First-principles data

Compound; Space group; Method; Volume [Å³ per atom]
MoRu2; C2/c; PBEsol; 14.0
YZrZn₂; P4/mmm; r2SCAN+SOC; 20.3